LAK + Boltzmann transport with a constant relaxation time gives chromium tetraboride (space group Pnnm, #58) (at the r2SCAN equilibrium geometry, lattice constants ordered c < a < b) (remark: the same calculation in r2SCAN missed its lab check on Hall coefficients for a constant mean free path; so anisotropic that a polycrystal's value can lie far from the mean) an ordinary Hall effect (OHE) coefficient in a weak a-axis magnetic field at 295 K (negative for electrons) of -7.28 ×10⁻¹⁰ m³/C, an ordinary Hall effect (OHE) coefficient in a weak b-axis magnetic field at 295 K (negative for electrons) of -32.5 ×10⁻¹⁰ m³/C, a normal Hall coefficient at 295 K in a weak magnetic field parallel to c (negative for n-type conduction) of 10.3 ×10⁻¹⁰ m³/C and a low-field ordinary Hall constant at 295 K, averaged over field directions (positive if hole-like) of -9.80 ×10⁻¹⁰ m³/C.
optB88-vdW//rev-vdW-DF2 predicts that Ir(111) with adsorbed Ir(PF₃) (remark: the same calculation in rev-vdW-DF2 missed its lab check) has a formation energy (reference phases: Ir(s), HF(g), PH₃(g), H₂(g)) of -1.73 eV.